Calculated properties

| Crystal | Symmetry | Case | Functional | Surface energy σ [J m⁻²] |
|---|---|---|---|---|
| Sm-Sc-Pt compound Sm3Sc2Pt3 | P6_3/mcm | (0001) surface plane | DFT (r2SCAN) | 1.08 |
| Li9MgIrPd7In6 | P2 | (11-2) surface | r²SCAN+rVV10 | 1.09 |
| CaGeN2 | I-42d | (110) surface | DFT (r2SCAN) | 1.47 |
| NaCsSiAs2(001) surface | Fddd | - | DFT (r2SCAN) | 0.21 |
| In7Ga16ReN24 (indium gallium rhenium nitride) | Pm | (101) surface plane | DFT (r2SCAN) | 1.53 |
| TiSi2O6(001) surface | P4_32_12 | - | DFT (r2SCAN) | 1.48 |
| Ru5ZnAl7 | P-1 | (101) surface | DFT (r2SCAN) | 2.04 |
| Fe-Co-Rh-Pd compound Fe2CoRhPd | I4mm | (105) surface plane | DFT (r2SCAN) | 2.08 |